Computed values

## Sn3GeO8 [Immm]
DFT-r2SCAN results
net magnetization: 0.00 μB per atom